Calculated properties

Ta₃CN (P3m1, trigonal), (0001)-oriented surface, alternative slab cut
functional: r²SCAN
surface formation energy: 2.36 J m-2

YCo₃Ti₂N₄ (P2/m, monoclinic)
functional: r²SCAN
mass per unit volume: 6.44 g/cm^3
signed distance to the hull of all other phases (positive above): 208 meV atom⁻¹
atomization energy per atom: 5.68 eV per atom
electronic density of states at the Fermi level N(EF): 0.33 per eV per atom

ScFe₂ (Fd3̄m, cubic), (100)-oriented surface
functional: r²SCAN
surface formation energy: 2.01 J m-2

ordered Cd₀.₅Zn₀.₅Sb (P2₁/m, monoclinic)
functional: r²SCAN
shear modulus G: 19 GPa
Young's modulus (Y): 48 GPa